First-principles data

Formula  Space group  System  Functional  Remark  Surface energy σ [J m⁻²]
BaCaAs2(11-20)  P-6m2  film 9.5 angstroms in thickness  LDA  doubtful: it includes the strain energy of another functional's geometry  0.81
In3Ga2P4Sb(11-20)  R3m  film 8.2 angstroms in thickness  vdW-DF3-opt2  doubtful: it includes the strain energy of another functional's geometry  0.56
In3Sn(111)  Pm-3m  film 8.1 angstroms in thickness  HISS  doubtful: it includes the strain energy of another functional's geometry  0.33
Ti2VGe2  P4/mbm  (101) surface, 10.8 Å film  PBEsol  -  2.31